Within r2SCAN+U and HSE06, FeVO4-II is found to have an electronic permittivity of 4.74, an ionic permittivity of 9.75, a refractive index of 2.18, a birefringence of 0.056, a reflectance below the gap of 0.137 and an electronic polarisability of 9.49 Å³ per formula unit. Nd3CuSiS7 [P63] (at 600 K) was studied in r²SCAN, where its median free path (heat carriers) equals 21 nm, its median speed (heat carriers) equals 2.6 km/s and its median lifetime (heat carriers) equals 8.3 ps. CaIrF6 [R-3] was studied in r²SCAN, where its isochoric specific heat at 298 K equals 0.488 J/(g K). N-type conduction in monoclinic Sr3Al2As4 [C2/c] was studied in HSE06 + SOC, where its Seebeck coefficient at 900 K (doping 1e+18 per cm³) equals -694 μV/K, its Seebeck coefficient at 900 K (doping 1e+19 per cm³) equals -496 μV/K, its Seebeck coefficient at 900 K (doping 1e+20 per cm³) equals -303 μV/K and its Seebeck coefficient at 900 K (doping 1e+21 per cm³) equals -131 μV/K. Within r²SCAN, trigonal BiNiIO6 [P-31c] (at T = 300 K) is found to have a lattice thermal conductivity (a) of 5.0 W/(m K), a lattice thermal conductivity (b) of 5.0 W/(m K) and a lattice thermal conductivity (c) of 4.3 W/(m K). Within r²SCAN, tetragonal YbBi2O4I [P4/mmm] (at T = 600 K) is found to have a median speed (heat carriers along the best direction) of 1.7 km/s and a median lifetime (heat carriers along the best direction) of 4.2 ps. Within r²SCAN, orthorhombic CaSe2O5 [Pbcn] is found to have a vibrational free energy (50 K) of 64 meV/atom, a vibrational free energy (100 K) of 61 meV/atom, a vibrational free energy (200 K) of 48 meV/atom, a vibrational free energy (298 K) of 27 meV/atom, a vibrational free energy (600 K) of -74 meV/atom and a vibrational free energy (1000 K) of -262 meV/atom. Within HSE06 + SOC, n-type conduction in trigonal BaPtTeO6 [P312] is found to have a highest power factor over relaxation time (with a coefficient of at least 100 microvolt per K, 300 K) of 9.2 ×10¹⁰ W/(m K² s).